Calculated properties

Ir(111), with a quarter layer of O in fcc hollows (2×2), surface Ir atom (bonded to 9 Ir, and to Ti and I of the adsorbate; 1.2 Å below the adsorbate-free surface's top heavy atom; one of 2 alike) beside intact adsorbed TiI4, coverage 0.98 per nm² by r²SCAN ΔSCF on r²SCAN+rVV10 geometries (remark: its lab check passed, but had no case like this; at best metastable, as a reacted form is lower; a bond of the surface opens) -> BE(Ir 4f7/2) relative to the Fermi edge with single-line experimental calibration 60.39 eV, Ir 4f7/2 binding energy shift relative to the substrate peak -0.42 eV, initial-state contribution to the Ir 4f7/2 core-level shift relative to the substrate peak -0.44 eV, screening component of the substrate-referenced iridium 4f7/2 binding-energy shift 0.02 eV